Calculated properties

Calculations on Ag2Te3O8 [P212121] with HSE06 hybrid DFT yield a calculated Eg of 2.87 eV.
With HSE06 hybrid DFT, we obtain for LiSr2Nb5O10 [Cmc21] a calculated Eg of 2.03 eV.